Calculated properties

## (000-1) face of 4H-SiC with one H on each top C atom, after adsorbing 4.1 HCl units per nm², surface area of 0.98 nm² per cell
r²SCAN+rVV10 results
remark: a rebuilt layer, which a real surface needn't reach; from a provisional projection; on the hexagonally stacked one of this polytype's two terraces
mean ICOHP per H–C bond, added H with 1 C neighbours: -9.12 eV
⟨ICOBI⟩(H–C), added H, CN_C = 1: 0.90